Calculated properties

r²SCAN gives the (001) surface of Zn2Al2S5 in P21 an adsorption energy of whole H2 in r2SCAN of -0.13 eV.

r²SCAN gives YNbSi(001) in P4/nmm an adsorption energy of whole H2 in r2SCAN of -0.15 eV.

r²SCAN gives Cd₃TeO₆(11-20) in R-3 an adsorption energy of whole H2 in r2SCAN of -0.13 eV.

r²SCAN gives the (010) surface plane of LaYO₂(O₂) in Cm an adsorption energy of whole H2 in r2SCAN of -0.12 eV.

r²SCAN predicts that La₂Cu(SeO₃)₄(102) in P2₁/c has an adsorption energy of whole H2 in r2SCAN of -0.11 eV.

r²SCAN predicts that rhombohedral perovskite LaAlO₃(11-20) has an adsorption energy of whole H2 in r2SCAN of -0.10 eV.

r²SCAN gives Sc₃SbTe₂(001) in Immm an adsorption energy of whole H2 in r2SCAN of -0.28 eV.

r²SCAN predicts that CaTcO₃(121) in Pnma has an adsorption energy of whole H2 in r2SCAN of -0.29 eV.

r²SCAN gives the (110) surface of chalcopyrite GaAlAs2 in I-42d an adsorption energy of whole H2 in r2SCAN of -0.05 eV.

r²SCAN gives the (010) surface of Sc5AsSe4 in Immm an adsorption energy of whole H2 in r2SCAN of -0.16 eV.

r²SCAN gives MgRu₂O₆(110) in P4₂/mnm an adsorption energy of whole H2 in r2SCAN of -0.22 eV.

r²SCAN gives ThCu₄Al₈(101) in I4/mmm an adsorption energy of whole H2 in r2SCAN of -0.17 eV.

r²SCAN gives Ag₂CrF₈(100) in P2₁/c an adsorption energy of whole H2 in r2SCAN of -0.06 eV.

r²SCAN gives Ce₃PI₃(100) in I4₁32 an adsorption energy of whole H2 in r2SCAN of -0.13 eV.

r²SCAN gives PbY₄Te₃(100) in I4/mmm an adsorption energy of whole H2 in r2SCAN of -0.23 eV.

r²SCAN predicts that Sc₆Mg₂O(10-10) in P-3m1 has an adsorption energy of whole H2 in r2SCAN of -0.17 eV.

r²SCAN predicts that the (110) surface of La3SiBr3 in I4132 has an adsorption energy of whole H2 in r2SCAN of -0.21 eV.

r²SCAN gives CdZn₂Se₃(100) in Imm2 an adsorption energy of whole H2 in r2SCAN of -0.06 eV.

r²SCAN gives the (11-20) surface of GdInO3 in P63cm an adsorption energy of whole H2 in r2SCAN of -0.14 eV.

r²SCAN gives scheelite-type SrMoO₄(001) in I4₁/a an adsorption energy of whole H2 in r2SCAN of -0.10 eV.

r²SCAN predicts that Cu₂CdSnTe₃S(010) in Cm has an adsorption energy of whole H2 in r2SCAN of -0.07 eV.

r²SCAN predicts that the (110) surface of stannite Cu2ZnGeS4 in I-42m has an adsorption energy of whole H2 in r2SCAN of -0.09 eV.

r²SCAN gives the (10-10) surface of YMgAl in P-62m an adsorption energy of whole H2 in r2SCAN of -0.32 eV.

r²SCAN gives LaMg₃Ag₂(30-31) in P6/mmm an adsorption energy of whole H2 in r2SCAN of -0.17 eV.

r²SCAN predicts that Ti₆Ga₂O(111) in Fm-3m has an adsorption energy of whole H2 in r2SCAN of -0.53 eV.

r²SCAN predicts that Mg₂HgTe₃(010) in Cc has an adsorption energy of whole H2 in r2SCAN of -0.09 eV.

r²SCAN gives PrAgSb₂(102) in P4/nmm an adsorption energy of whole H2 in r2SCAN of -0.15 eV.

r²SCAN predicts that Ca₃Bi₂O(130) in Cmcm has an adsorption energy of whole H2 in r2SCAN of -0.09 eV.

r²SCAN predicts that LaPdSn₂(131) in Cmcm has an adsorption energy of whole H2 in r2SCAN of -0.14 eV.

r²SCAN gives the (101) surface of ZrFeSi in Pnma an adsorption energy of whole H2 in r2SCAN of -0.35 eV.

r²SCAN predicts that the (10-10) surface of Dy3Hg5In in P63/mcm has an adsorption energy of whole H2 in r2SCAN of -0.23 eV.

r²SCAN predicts that the (01-18) surface of Hf4C3N in R-3m has an adsorption energy of whole H2 in r2SCAN of -0.16 eV.